{"compound": "hcp Ru (20-21)[1-210] symmetric tilt grain boundary containing Ni", "system": "Γ = 1/0.72 atoms/nm²", "method": "PBEsol", "remark": "the same calculation in r2SCAN missed its lab check", "solute segregation energy to the lowest-energy site from a substitutional site in bulk Ru (negative if bound) [eV]": -0.43}